At the r2SCAN on r2SCAN+rVV10 geometries level, the adsorbed product of the step O-H* + WF6 → O-WF5* + HF on hydroxyl-terminated α-Al2O3(0001) at a bridging OH coverage of 15.3 nm⁻² (coverage 0.73 × 10¹⁴ cm⁻²) (remark: the product may have lower forms) shows a shift of the vacuum level by the adsorbate (relative to the adsorbate-free surface) of 1.42 eV.

At the r2SCAN on r2SCAN+rVV10 geometries level, reacted H2O (split into OH (on Si) and H (on O)) on amorphous SiO2 after drying, with 1.4 free OH/nm² and exposed, strained Si centers (coverage 0.69 × 10¹⁴ cm⁻²) (remark: one small patch, and a learned potential made the glass; the surface is metastable, as it has a lower form; other products may be lower) shows a shift of the vacuum level by the adsorbate (relative to the adsorbate-free surface) of 0.03 eV.

According to r2SCAN on r2SCAN+rVV10 geometries, intact adsorbed NH3 on amorphous HfO2 with 6.7 OH per nm² (coverage 0.84 per nm²) (remark: one small patch, and a learned potential made the glass) has a shift of the vacuum level by the adsorbate (relative to the adsorbate-free surface) of -0.35 eV.

According to r2SCAN on r2SCAN+rVV10 geometries, reacted N2O (split into N2 (with no bond to the surface) and O (on Si)) on Si(100)(2×1) with 0.5 ML OH and 0.5 ML H paired on each dimer, with OH confined to one side of the row (coverage 0.85 × 10¹⁴ cm⁻²) (remark: other products may be lower) has a shift of the vacuum level by the adsorbate (relative to the adsorbate-free surface) of -0.01 eV.